Simulation summary

formula & case & theory & remark & reaction energy per added molecule (from 0 to 0.7 per nm²) [eV] & reaction energy per added molecule (from 0.7 to 1.4 per nm²) [eV] & reaction energy per added molecule (from 1.4 to 2.1 per nm²) [eV] & reaction energy per added molecule (from 2.1 to 2.8 per nm²) [eV] & reaction energy per added molecule (from 2.8 to 3.5 per nm²) [eV] & reaction energy per added molecule (from 3.5 to 4.2 per nm²) [eV] \\
\hline
Cu2O(100) with 5.6 bridging OH per nm² (a model of copper's native oxide) & inhibitor layer of aniline (bound by aniline + OH* → C6H6N* + H2O), 1.43 nm² cell & optB88-vdW//r²SCAN+rVV10 & r2SCAN+rVV10 missed its lab check on layers' densities and losses & -0.31 & -0.44 & -0.48 & -0.62 & -0.46 & -0.62 \\